PBE run on Ta4WVC6 in P3m1, -3.6% biaxial strain in the (0001) plane finished: lattice parameter a = 3.016 Å, c = 15.65 Å, density ρ = 13.88 g/cm³, mean nearest-neighbour distance = 2.164 Å, shortest V–neighbor distance in the first coordination shell = 2.105 Å, longest center-to-vertex distance in the V coordination polyhedron = 2.105 Å
PBEsol run on Ni₉Al₂Ge in P4/mmm finished: lattice parameter a = 3.520 Å, c = 10.57 Å, density ρ = 8.301 g/cm³, mean nearest-neighbour distance = 2.486 Å, shortest Ni–neighbor distance in the first coordination shell = 2.484 Å, longest center-to-vertex distance in the Ni coordination polyhedron = 2.500 Å
PBE run on Pb₂HfTiO₆ in Pmm2, +0.8% biaxial strain in the (001) plane finished: lattice parameter a = 4.086 Å, b lattice parameter = 8.076 Å, c = 4.235 Å, density ρ = 8.754 g/cm³, mean nearest-neighbour distance = 2.060 Å, shortest Pb–neighbor distance in the first coordination shell = 2.505 Å
PBEsol run on InAlPSb in Pmm2, +0.75% uniaxial strain along [100] finished: lattice parameter a = 4.237 Å, b lattice parameter = 4.271 Å, c = 5.984 Å, density ρ = 4.517 g/cm³, mean nearest-neighbour distance = 2.526 Å, shortest Al–neighbor distance in the first coordination shell = 2.444 Å